First-principles data

* Li11Nb12O36 [P1]: r²SCAN B0 111 GPa
* Mg2CdTeSe2 [Cmc2_1]: r²SCAN+rVV10 B0 47 GPa
* Zr5CuIn3 [P-62m]: PBEsol B0 109 GPa
* GdNb2O6 [P-1]: r²SCAN+rVV10 B0 128 GPa
* Sc4Mg3Cu [P4/mmm]: r²SCAN B0 56 GPa
* MgZr6N [P-1]: r²SCAN B0 84 GPa
* Mo5B6 [Cmmm]: PBEsol B0 329 GPa
* ThCd3 [P6_3/mmc]: r²SCAN B0 73 GPa
* NaCrW2O8 [P2/c]: r²SCAN+U B0 105 GPa
* LaMgRh [Pnma]: r²SCAN B0 71 GPa
* Zr4CuO2 [Cmcm]: PBEsol B0 177 GPa
* Na2LaCu2Te4 [C2/m]: r²SCAN+rVV10 B0 25 GPa